{"formula": "α-cristobalite SiO2(101) with 4.9 single silanols per nm²", "case": "O atom (in C5H5FeO3; bonded to O and C; one of 2 alike) of the adsorbed product of the step O-Fe(C5H5)* + O3 → O-Fe(C5H5O3)* (earlier: FeCp2 binds at O-H and loses Cp as CpH), coverage 0.61 per nm²", "xc": "r2SCAN+rVV10", "remark": "the product may have lower forms", "internuclear distance of the oxygen-oxygen bond [Å]": 1.44, "O-C bond distance [Å]": 1.44, "z − z(top heavy atom of the adsorbate-free surface) [Å]": 2.2}
{"formula": "thermal ALD of ScSi on Sc/Si-terminated ScSi(010) (axes c < a < b) from Sc(N(CH3)2)3, then SiH4", "case": "doses: 10 Pa for 2 s then 100 Pa for 10 s, with 5 s purges", "xc": "a mean-field microkinetic model on RPBE//rev-vdW-DF2 (worse than guessing on published processes)", "remark": "this model missed its lab check; the model has no silicide that is richer in Si; growth from the precursor alone may be false; the model has no sink for the precursor's carbon, so any that stays limits growth; saturation is unsure, as dense layers rebuild the surface; no growth of ScSi, with solid SiC favoured; that may be false, as this functional puts deposition too far uphill", "net growth per cycle (GPC) of Sc at 100 °C [atoms/nm²]": 0.00, "net growth per cycle (GPC) of Sc at 300 °C [atoms/nm²]": 0.00}
{"formula": "HfSiO4", "sg": "I41/amd", "case": "B on Si's site next to Si on Hf's site, in its lowest form at each charge", "xc": "DD-r2SCAN", "remark": "not checked against measurements", "defect relaxation volume in charge state -1 at EF = E_VBM [Å^3]": -14.2, "charge-state -1 relaxation volume, Fermi level pinned to the conduction band edge [Å^3]": -18.1, "dE_f/dε_∥ ((001) biaxial strain, tension positive, charge state -1, EF = E_VBM) [meV/%]": 429, "rate of change of the formation energy with uniaxial-stress tensile strain along [100], q = -1, Fermi energy at the valence band edge, lowest value over orientations [meV/%]": 147, "formation energy change per unit tensile strain under [100] uniaxial stress, highest value over orientations, q = -1, EF at the valence band maximum [meV/%]": 260}
{"formula": "third transition state in the aqueous cleavage of the Sn-O bond of Sn(OH)3-OIn(OH)2(H2O) (a cluster model of an oxide of In, Ga, Zn or Sn, such as IGZO or ITO) by HF with H3O⁺", "case": "3 further explicit waters, etchant at 1 mol/L, its parts already together, a path on which the metal first binds the new group; at this point: Sn-O breaks", "xc": "ωB97M-V/SMD//B3LYP-D4", "Wiberg bond index (WBI) for the Sn-O bond to the departing group": 0.07, "IAO charge on the central Sn atom [e]": 2.00, "partial charge on the leaving oxygen from intrinsic atomic orbital analysis [e]": -0.72}
{"formula": "m-hafnium dioxide", "case": "Zr_Hf-Ti_Hf complex, defect charge -1, electron spin 1/2, point symmetry ~C1", "xc": "DD-PBE0 on HSE06 geometries", "net unpaired spin on all hafnium atoms combined [electrons]": 0.02, "net unpaired spin on all oxygen atoms combined [electrons]": 0.08, "net unpaired spin on all titanium atoms combined [electrons]": 0.90, "net unpaired spin on all zirconium atoms combined [electrons]": 0.00}
{"formula": "bond scission in adsorbed CH3CHCH3 yielding CH3CHCH2* + H* on the Si/Ti-terminated (131) plane of the C54 polymorph of TiSi2 (Miller indices for a < b < c)", "xc": "optB88-vdW//rev-vdW-DF2", "remark": "not checked against measurements", "ΔE of reaction with adsorbates at infinite separation [eV]": 0.17}
{"formula": "a-In-Ga-O (cation ratio In:Ga = 3:1)", "case": "O atom (neighbours In at 2.12 Å (which has 5 O), In at 2.22 Å (6 O), In at 2.26 Å (6 O), In at 2.26 Å (6 O); 2.33 Å from the defect) at an O vacancy (charge +2; the missing O was bonded to 2 In and 1 Ga; nearest metals Ga at 2.3 Å, In at 2.5 Å, In at 2.5 Å, Ga at 2.6 Å and In at 2.9 Å)", "xc": "LAK with a full core hole on r2SCAN geometries", "remark": "such values missed their lab check; a learned potential made the glass", "O K-edge absorption onset shift relative to the same atom without the defect [eV]": -0.07, "O K-edge XAS centroid shift vs. the same atom in the defect-free structure [eV]": -0.30}
{"formula": "antipolar orthorhombic (Pbca) HfO2 with La on 6.25% of the cation sites and Ta on 6.25% of the cation sites", "case": "clamped to the polar phase's (001) plane at 0% biaxial strain, in its own lowest orientation, one quasi-random Hf28La2Ta2O64 cell", "xc": "r2SCAN", "remark": "not checked against measurements", "relative energy (polar Pca2_1 film = 0) [meV per formula unit]": -12.2}
{"formula": "amorphous In-Ga-Zn-O (In:Ga:Zn = 10:1:1)", "case": "In atom (neighbours O at 2.15, 2.18, 2.20 and 2.33 Å; H at 1.74 Å; nearest metal Zn at 3.33 Å; 1.74 Å from the defect) at interstitial H (charge -1; as H on metal; nearest metals In at 1.7 Å, Zn at 2.2 Å, Ga at 3.0 Å, In at 3.1 Å and In at 3.5 Å)", "xc": "LAK ΔSCF on r2SCAN geometries", "remark": "not checked against measurements; a learned potential made the glass; usually not the lowest form at this charge; includes a lasting rearrangement of the glass; without the cell's charged background, about 0.2 eV higher per unit of positive charge", "In 3d BE shift vs. mean In BE of the defect-free film [eV]": 0.33}
{"formula": "bare β-Ga2O3(010)", "case": "surface Ga atom (bonded to 5 O; 1.8 Å below the adsorbate-free surface's top heavy atom) beside reacted SiH2Cl2 (split into SiH2 (on O) and 2 × Cl (on Ga)), coverage 0.73 per nm²", "xc": "r2SCAN on r2SCAN+rVV10 geometries", "remark": "the surface is metastable, as it has a lower form; other products may be lower", "ground-state Bader charge of Ga [e]": 1.95, "final-state Bader charge of Ga, including the core-hole charge [e]": 2.33}
{"formula": "As vacancy near the interface of pseudomorphic In0.5Ga0.5P on GaAs(001)", "case": "GaAs side of interface 1, depth 7.7 Å, 4 Ga first neighbours", "xc": "r2SCAN", "remark": "one site in one model; the defect moves or rebonds away from this site; not converged with the cell's size; the same calculation in HSE06 missed its lab check", "Fermi level position above the GaAs VBM where the stable charge state changes between -1 and -3 [eV]": 0.63}
{"formula": "amorphous Ga-Zn oxide (Ga:Zn = 2:1)", "case": "O atom (bonded to 2 Ga and 2 Zn; 2.86 Å from the defect) at interstitial H (charge -1; as H on metal; nearest metals Ga at 1.5 Å, Zn at 2.4 Å, Ga at 2.5 Å, Ga at 2.9 Å and Ga at 3.3 Å)", "xc": "LAK on r2SCAN geometries", "remark": "such values missed their lab check; a learned potential made the glass; usually not the lowest form at this charge", "C_Q(¹⁷O) [MHz]": 2.07}